GaN(10-10) with each topmost Ga capped by one NH2 and each topmost N by one H, etch step *Ga + *NH + HF(g) + H2O(g) → *Ga-F + *NH-H + H2O(g) (HF splitting its H-F bond over Ga and NH, with H2O as the proton's relay), 0.99 nm² cell by r2SCAN+rVV10 → final-state length of the newly formed Ga–F bond 2.13 angstrom, final-state length of the newly formed N–H bond 1.03 angstrom
splitting of Al(CH3)2ClF* into Al(CH3)ClF* + CH3* on the mixed aluminum/ruthenium-terminated RuAl(110) surface by harmonic transition-state theory on rev-vdW-DF2 (remark: this method missed its lab check on barriers; an adsorbate has partly split; the barrier may be too low, as DFT didn't follow the whole path) → log10(k1/s⁻¹), forward step, T = 200 °C 10.6, log10(k1/s⁻¹), forward step, T = 300 °C 11.1, log10(k1/s⁻¹), forward step, T = 400 °C 11.4
zinc-blende cadmium telluride in #216, nearest-neighbor As_Te–P_Te pair, charge +2, atom: As with 1 P at 2.34 Å, 2 Cd at 2.65 to 2.85 Å and 1 Te at 2.71 Å, part of the defect by r2SCAN ΔSCF (remark: such values missed their lab check) → ΔEB(As 3d) relative to As_Te (q = -1) 2.26 eV, initial-state contribution to the As 3d core-level shift relative to substitutional As on the Te site in charge state -1 2.24 eV, final-state component of the As 3d CLS (vs. As_Te with q = -1) 0.02 eV
alpha-Al2O3 in R-3c, N on O's site, net spin 1 μB at charge 0 and 0 μB at charge -1 by DD-r2SCAN (remark: such barriers missed their lab check, and real ones can be far lower) → Marcus barrier for valence-band hole capture by the -1 charge state 0.99 eV
Mg-Si co-doped wurtzite AlN with 8.33% Mg and 8.33% Si on the cation sites, (0001) film at -3% biaxial strain, one quasi-random Al40Mg4Si4N48 cell, uniform polarization reversal through the layered hexagonal structure by DFT-PBEsol (remark: not checked against measurements) → switching barrier Eb 627.4 meV per formula unit, E_reversed − E_initial (dopants fixed in place) 1.9 meV per formula unit, switched charge density along c divided by two (Ps) 149.2 μC/cm²
amorphous SiO2 surface model (OH coverage = 4.1 nm⁻²), band of the bend of OH bonded to Si (the highest in wavenumber of 3 such; one mode per cell) at the reacting site after the step O-H* + O-MoOCl3* → (O)2MoOCl2* + HCl (earlier: MoOCl4 binds at O-H and loses Cl as HCl), 1.5 nm² cell by r2SCAN+rVV10 (remark: such values missed their lab check in r2SCAN+rVV10; one small patch, and a learned potential made the glass; the product may have lower forms) → harm. freq. 1094 cm-1
aqueous acid–base equilibrium [MoO2(C2H3O2)(C2H4O2)(OH)(H2O)] ⇌ [MoO3(C2H3O2)(C2H4O2)]⁻ + H⁺ + H2O, ligand, in any protonation state: acetate by ωB97M-V/C-PCM//B3LYP-D4 with no outer waters and a literature proton hydration energy (remark: the same calculation in ωB97M-V/SMD missed its lab check) → −log Ka at 25 °C -2.9
aqueous cleavage of the Si-O bond of Si(C(CH3)3)(CH3)2-OSiH3 (a cluster model of a silylated oxide or low-k film) by HF, 3 further explicit waters, etchant at 1 mol/L, direct path with no adduct by ωB97M-V/SMD//B3LYP-D4 (remark: this method missed its lab check; the change with temperature is unreliable) → maximum Gibbs energy rise from the reactants or any minimum to a later transition state at 80 °C 129.5 kJ/mol, log10 k (Eyring, per bond, k in s⁻¹, 80 °C, 1 M etchant) -6.3
substitutional CH3 on the Te site in a freestanding 2H-MoTe2 monolayer by dielectric-dependent range-separated hybrid r2SCAN (remark: the same atoms are lower as another defect; such values missed their lab check) → (+1/0) CTL above the VBM 0.94 eV, (+1/0) CTL below the CBM 0.97 eV, ε(+1/0) − E_vac -4.46 eV, (0/−1) CTL above the VBM 1.51 eV, (0/−1) CTL below the CBM 0.39 eV, ε(0/-1) − E_vac -3.89 eV
(2×1)-reconstructed Ge(100) surface with each dimer atom capped by a single Br, etch step (*Ge)2GeBr2 + H2O(g) → (*Ge)GeBr2(OH) + *GeH (H2O breaking the Ge-Ge back bond; once the site has reacted with 1 Br2), 1.28 nm² cell by RPBE//r2SCAN+rVV10 (remark: r2SCAN+rVV10 missed its lab check on barriers; a higher saddle may lie on the way; includes the strain of a crowded layer; one ligand starts as a bridge to another atom; other bonds change too; the saddle covers only a later part of the step; the saddle covers only part of the step) → ΔE‡_rev 0.60 eV
cleavage of the Si(OH)F-Si backbond by NH2O⁻ in water on an edge of the H-capped Si10 cage model of Si(100), 3 further explicit waters, etchant at 1 mol/L, associative path by ωB97M-V/SMD//B3LYP-D4 (remark: this method missed its lab check) → ΔEel(separated reactants → reactant complex) -100.8 kJ/mol, electronic energy of the first transition structure (Si–O formation accompanied by H transfer) measured from the reactants at infinite separation -72.0 kJ/mol, electronic energy of adduct IM1 with respect to the separated reactants -117.6 kJ/mol, relative electronic energy of TS2 (Si–Si scission, separated reactants = 0) -91.8 kJ/mol, INT2 electronic energy relative to infinitely separated reactants (bond broken, new substituent on the central atom) -100.3 kJ/mol, third-step (H transfer) transition-state electronic energy relative to the reactants at infinite separation -80.2 kJ/mol
gaseous CCl3O, name: trichloromethoxy radical by binary-encounter-Bethe (BEB) theory on G0W0 levels//ωB97X-D3(BJ) (remark: not checked against measurements) → electron energy at which the ionization cross section peaks 76 eV
bare (111) slab of bixbyite-phase In2O3, Cl atom (in Cl3Si; bonded to Si; Cl-Si 2.10 Å) of reacted SiCl4 (split into Cl3Si (on O) and Cl (on In)), coverage 0.56 per nm² by HSE06 ΔSCF on r2SCAN+rVV10 geometries (remark: its lab check passed, but had no case like this; other products may be lower) → Cl 2p3/2 binding energy (referenced to the vacuum level of the adsorbate-free surface, calibrated to one measured line) 205.83 eV
[Zn(C3H4N2)2(H2O)4]^2+ + C3H4N2 <=> [Zn(C3H4N2)3(H2O)3]^2+ + H2O (aqueous), ligand, in any protonation state: imidazole by r2SCAN-D4/SMD//B3LYP-D4 with no outer waters (remark: the same calculation in ωB97M-V/SMD missed its lab check; the method's mean absolute error on like measurements is 10.1 log units) → log K for binding at 25 °C 2.5
bixbyite yttrium oxide, Ni_Y defect, charge 0, spin 1/2, on the Y site with 6 O at a mean 2.28 Å, about Ci symmetry, nucleus: O with 1 Ni at 2.00 Å and 3 Y at 2.34 to 2.35 Å, 2.0 Å from the atom with the most spin, mean of 2 alike by DFT-HSE06 → isotropic ¹⁷O HFCC -3.37 MHz, anisotropic ¹⁷O hyperfine coupling constant b (A∥ = a + 2b) 8.61 MHz, quadrupolar coupling constant χ of oxygen-17 -6.11 MHz, EFG asymmetry parameter η 0.20, net spin within the atom's Voronoi cell -0.064 electrons, Np↑ − Np↓ in the atom's PAW sphere -0.055 electrons
AlN(10-10) surface with every topmost Al capped by one NH2 and every topmost N by one H, surface N atom (bonded to 2 H and Al, and to Sn of the adsorbate; donating an H bond to N; level with the adsorbate-free surface's top heavy atom) beside the adsorbed product of the step N-H* + Sn(NMe2)4 → N-Sn(NMe2)3* + HNMe2, coverage 1.08 per nm² by r2SCAN on r2SCAN+rVV10 geometries (remark: the product may have lower forms) → Bader effective charge of nitrogen in the ground state -1.58 e, Bader charge on N in the core-hole state, including the charge of the hole -1.42 e